DFT results

PBEsol run on SnGeSi₄ (Imm2, no. 44), at 1 GPa (remark: without LO-TO splitting) finished: highest optical phonon frequency at Γ = 466 cm-1
optB88-vdW run on intermetallic ZnCuGaAl (Cmme, no. 67) finished: electronic density of states near the Fermi level (within about 0.2 eV) = 0.336 states/eV per atom
PBEsol run on MoTi₂SiC₄ (P3m1, no. 156) finished: elastic tensor component C33 = 288.5 GPa, elastic tensor component C44 = 43.38 GPa, isotropic Poisson ratio (VRH) = 0.371, isotropic aggregate V_P = 7.680 km s⁻¹, aggregate shear-wave velocity V_S = 3.482 km s⁻¹, Debye temperature from elastic wave velocities = 508.7 K
HSE06 run on intermetallic InLuZn (P6̄2m, no. 189) finished: volume = 22 Å3/atom